When La on Hf's site in HfZrO4 (Pc) (polar orthorhombic phase, Hf and Zr in alternate (001) planes, charge +2, spin 3/2, about C1 symmetry, nucleus: O with 1 O at 2.08 Å, 2 Hf at 2.19 to 2.26 Å and 2 Zr at 2.22 to 2.34 Å, 6.34 Å from the atom with the most spin) is calculated with DD-PBE0 on HSE06 geometries (remark: a lower, rearranged state exists; the defect's images may have set the spin's place), the Fermi contact hyperfine coupling a_iso of ¹⁷O is -21.8 MHz, the ¹⁷O anisotropic hfi parameter (A∥ − a)/2 is -21.8 MHz, the ¹⁷O NQCC is -6.31 MHz and the N↑ − N↓ in the atom's Voronoi cell is 0.399 electrons.
We ran PBEsol at r2SCAN's lattice on Li on Ga's site next to N on O's site in β-Ga2O3 (C2/m) (charge 0, at a 6-fold site of Ga and a 3-fold site of O, C1 symmetry, local vibrational mode: the only one, mainly a stretch of O-N) (remark: its lab check passed, but had no case like this) and found that its harmonic frequency ω is 1089 cm⁻¹.
When the gas-phase reaction PdCp(allyl) + NH3 → Pd(allyl)(NH2) + CpH is calculated with r2SCAN-D4//PBE0-D3(BJ) (remark: not checked against measurements; the saddle lies below the separated products; the barrier from the reactants' complex may be much higher), the Δ‡H (one step, 298 K, from separated reactants) is 64.1 kJ/mol.
When Re at the (10-12)[1-210] symmetric tilt grain boundary in hcp Ru (substituting for Ru 1.9 Å from the boundary plane, one solute atom per 0.69 nm²) is calculated with r²SCAN (remark: this method missed its lab check), the solute segregation energy, referenced to a substitutional site in bulk Ru (negative values favour segregation) is -0.01 eV.